Q: What does TASK give for an O vacancy with added H near the interface of amorphous SiO2 on amorphous InGaZnO4 (model 2) (3.2 Å into the amorphous InGaZnO4 from interface 1) (remark: one site in one model; shallow levels aren't counted; the passivant doesn't stay bonded at the defect; includes a wider rearrangement of the stack)?
A: The stable charge with the Fermi level at the VBM of amorphous InGaZnO4 is 3 e and the stable charge with the Fermi level at the CBM of amorphous InGaZnO4 is 1 e.

Q: What does HSE06 give for an O vacancy with added N near the interface of amorphous Al2O3 on amorphous InGaZnO4 (1.2 Å into the amorphous Al2O3 from interface 1) (remark: one site in one model; shallow levels aren't counted; includes a wider rearrangement of the stack)?
A: The stable charge with the Fermi level at the VBM of amorphous InGaZnO4 is 4 e and the stable charge with the Fermi level at the CBM of amorphous InGaZnO4 is -1 e.